formula & symmetry & system & functional & result \\
\hline
AgNb & Cmmm, #65 & on the lattice of MoAg & LDA & density of states within about 0.2 eV of the Fermi energy 0.761 states/eV per atom; average Fermi velocity 6.166 10⁵ m/s \\
Na2Bi2S3Se & Imm2 & - & GGA-PBE & first-shell Na bond distance (max.) 3.176 Å \\